Computed values

rhombohedral Sr₂NiGe in R3m, neutral Ni on the Ge site, 28-atom cell, μi = μi(pure element) / PBEsol / energy of formation: 1.59 eV
trigonal BaRhBiO₆ in P312, neutral Rh interstitial, 27-atom cell, μi = μi(pure element) / MACE-MPA-0 (machine-learned potential) / energy of formation: -2.58 eV
tetragonal ordered RuGe₀.₅Sn₀.₅ in P4/mmm, neutral Ge vacancy, 32-atom cell, μi = μi(pure element) / HSE06 (remark: doubtful: it includes the strain energy of another functional's geometry) / energy of formation: 1.72 eV
rhombohedral YCuF₆ in R-3, neutral F vacancy, 32-atom cell, μi = μi(pure element) / r2SCAN+D3(BJ) / energy of formation: 2.39 eV
K2Y4Cu4Se9 in C2/m, neutral Cu interstitial, 38-atom cell, from the pure elements / PET-MAD-S 1.6 (machine-learned potential) / energy of formation: 0.93 eV
Y8PSe4S3 in R-3m, neutral C interstitial, 32-atom cell, from the pure elements / HSE06 (remark: doubtful: it includes the strain energy of another functional's geometry) / energy of formation: 2.41 eV
tetragonal RbNaO in P4/nmm, neutral Na vacancy, 24-atom cell, μi = μi(pure element) / PBEsol / energy of formation: 2.20 eV
Ga3Se4 in P-43m, neutral C interstitial, 28-atom cell, Se-rich / PBEsol / energy of formation: 2.48 eV
monoclinic ordered Zr₁.₅Ti₁.₅TaSi₄ in Pm, neutral Ti vacancy (site 3 of 3), 32-atom cell, μi = μi(pure element) / MACE-MPA-0 (machine-learned potential) / energy of formation: 2.96 eV
cubic Nb₁₁W₅ in Pm-3m, neutral W vacancy (site 2 of 3), 32-atom simulation cell, W-rich chemical potentials / r2SCAN+SOC (remark: doubtful: it includes the strain energy of another functional's geometry) / energy of formation: 3.40 eV
monoclinic Au₄GeBi₂ in P2₁/m, neutral Bi vacancy (next to 6 Au and 1 Ge), 28-atom cell, μi = μi(pure element) / HSE06 (remark: doubtful: it includes the strain energy of another functional's geometry) / energy of formation: 0.56 eV
HgZnC4N4S4 in P1, neutral C-on-N antisite, 28-atom cell, from the pure elements / HSE06 (remark: doubtful: it includes the strain energy of another functional's geometry) / energy of formation: 3.40 eV
orthorhombic RhPt₅In₂ in Pbam, neutral Pt vacancy (site 3 of 3), 32-atom cell, μi = μi(pure element) / rev-vdW-DF2 (remark: doubtful: it includes the strain energy of another functional's geometry) / energy of formation: 1.28 eV
cubic Cs₂ZrCl₆ in Fm-3m, neutral Zr vacancy, 36-atom cell, μi = μi(pure element) / optB88-vdW (remark: doubtful: it includes the strain energy of another functional's geometry) / energy of formation: 12.69 eV
tetragonal LaYInGa in P4mm, neutral Y vacancy, 32-atom cell, μi = μi(pure element) / LDA (remark: doubtful: it includes the strain energy of another functional's geometry) / energy of formation: 2.04 eV
trigonal Hf₂TaS₅Te in P3m1, neutral S vacancy (site 4 of 5), 36-atom cell, μi = μi(pure element) / HSE06+D3(BJ) (remark: doubtful: it includes the strain energy of another functional's geometry) / energy of formation: 4.85 eV